r2SCAN+rVV10 run on As3 La2 Y1 [I4/mmm] finished: atomic volume = 27.9 Å³/atom
DFT (r2SCAN) run on Co1 Mg1 Rh1 Ti1 [F4̄3m] finished: atomic volume = 13.9 Å³/atom